DFT results

A Zn atom (neighbours O at 1.91, 1.94 and 2.03 Å; H at 1.65 Å; nearest metal Zn at 2.86 Å; 1.65 Å from the defect) at interstitial H (charge -1; as H on metal; nearest metals Zn at 1.7 Å, Zn at 1.7 Å, Zn at 2.1 Å, Zn at 2.6 Å and In at 3.1 Å) in a-InZnO (In:Zn = 1:5) was studied in r²SCAN (remark: such values missed their lab check; a learned potential made the glass; usually not the lowest form at this charge), where its quadrupole coupling C_Q of ⁶⁷Zn equals -18.4 MHz and its field-gradient asymmetry η equals 0.57. the Si-rich antiphase boundary on (0 0 1) with displacement vector 1/3[0 0 1] in C11b WSi2 was studied in r²SCAN (remark: not checked against measurements), where its antiphase boundary energy (at the chemical potential of elemental Si) equals 3.811 J/m². AlEt3 adsorbed on Si(100)-(2×1), with one NH2 and one H on each dimer, and every NH2 on the same side of the row (molecularly adsorbed at 0.85 per nm²) was studied in r2SCAN+rVV10, where its shortest bond from adsorbate Al to surface N equals 2.05 Å and its largest change in Al-C bond length on adsorption equals 0.032 Å. Within GGA-PBEsol, the band of the symmetric C-H stretch of CH3 bonded to three Ru (2 modes per cell) at the reacting site before the step AlMe2* → AlMe* + Me* (earlier: AlMe3 monomer dissociates at its bond to Me) on Ru(0001) (clean) (computational cell 1.0 nm² in area) (remark: such values missed their lab check in r2SCAN+rVV10; one Me had left the Al atom beforehand, which the equation doesn't show; other bonds also changed, which the equation doesn't show) is found to have a harmonic wavenumber (intensity-weighted mean) of 2627 cm-1.